{"compound": "rhombohedral potassium niobate (KNbO3)", "space_group": "R-3, No. 148", "method": "r²SCANh, of the electrons alone, at long wavelengths", "birefringence": 0.297, "refractive index n": 1.860, "experimental value": "KNbO3 (Amm2): size of the birefringence = 0.1478 (single crystal), refractive index = 2.3"}
{"compound": "θ-aluminum fluoride", "method": "r²SCAN, of the electrons alone, at long wavelengths", "birefringence": 0.003, "refractive index n": 1.360, "experimental value": "AlF3 (R-3c): refractive index = 1.38 (at 589 nm)"}